Simulation summary

compound, symmetry, theory, elastic tensor component C44 [GPa], isotropic Poisson ratio (VRH), aggregate compressional wave velocity VP [km/s], polycrystalline transverse sound velocity [km/s], Debye temperature from elastic wave velocities [K]
rhombohedral Cu₂PtCa, R3m, PET-OMat-S (machine-learned potential), 12.21, 0.305, 3.495, 1.852, 229.4